First-principles data

1. Na2Cd3Te4 (space group #215), at 0.5 GPa: DFT (PBEsol) minimum optical phonon frequency ω_min at the Γ point (imaginary modes negative) 36.00 cm-1